Computed values

[DFT-PBE] Cu2Al3 (R-3m, #166), (10-11) facet, 4.9 Å film: vacuum work function = 4.23 eV
[DFT-PBEsol] ScAg2, (001) slab, about 14 Å thick, with Zn for the outermost Ag: vacuum work function = 4.54 eV